{"compound": "CdInSbS", "space_group": "R3m", "method": "DFT-r2SCAN", "atomic volume [Å3/atom]": 30.5}
{"compound": "orthorhombic Si2Te", "space_group": "#63", "system": "P = 4 GPa", "method": "SCAN+rVV10", "near-Fermi-level density of states (DOS, window half-width ≈ 0.2 eV) [states/eV per atom]": 0.161}
{"compound": "monoclinic NiCu2Ag2", "space_group": "#8", "method": "RPA@r²SCAN", "ΔE_mix vs. I4/m NiCu4 and I4/m NiAg4 [meV per atom]": 58.59}
{"compound": "monoclinic Sn2PbGeSe2Te2", "space_group": "#6", "system": "(001) biaxial strain, ε∥ = +1.6%, ε⊥ = 0", "method": "r²SCAN+rVV10", "mean nearest-neighbour (NN) spacing [Å]": 2.765, "shortest Te–neighbor distance in the first coordination shell [Å]": 2.721, "largest Te–ligand distance in the first coordination shell [Å]": 3.712}
{"compound": "wurtzite MgTe", "space_group": "P63mc", "method": "DFT-r2SCAN", "bulk modulus [GPa]": 38}
{"compound": "fcc yttrium(II) hydride", "method": "DFT-r2SCAN", "electron-phonon coupling strength λ": 0.306, "mean free path of electrons at 300 K [nm]": 9.456}
{"compound": "tetragonal WRh4", "space_group": "#139", "method": "DFT-HSE06", "atomic volume [Å3/atom]": 14.0}
{"compound": "BaSrZnGe", "space_group": "R3m", "method": "DFT-PBEsol", "E_f [eV per atom]": -0.41}